We ran GGA-PBEsol on CaMn2As2 (P-3m1) (+2% biaxial strain in the (0001) plane, other dimensions held) (remark: doubtful) and found that its density of states within about 0.2 eV of the Fermi level is 0.209 states/eV per atom.